Task: estimate the r2SCAN result for Pb2CdUO6 in P21/c.
Answer: mean electron mass 25.00 m_e

Task: estimate the r2SCAN+rVV10 result for TlAuPaTe3 in P21/m.
Answer: mean electron mass 6.60 m_e